Simulation summary

* Ti3VS6 (R-3): r2SCAN titanium 3d density of states at the Fermi energy per eV per titanium atom 1.08, vanadium 3d density of states at the Fermi energy per eV per vanadium atom 0.45, sulfur 3p density of states at the Fermi energy per eV per sulfur atom 0.090